{"compound": "SrMnP2O8", "space_group": "#147", "method": "r²SCAN+U", "formation energy from the elements [eV/atom]": -2.60}
{"compound": "ScY", "space_group": "#164", "method": "r²SCAN", "formation energy from the elements [eV/atom]": 0.06}
{"compound": "Cu4Zr3Si2", "space_group": "#189", "method": "r²SCAN", "formation energy from the elements [eV/atom]": -0.56}
{"compound": "Ba3Ge4As6", "space_group": "#11", "method": "r²SCAN+rVV10", "formation energy from the elements [eV/atom]": -0.71}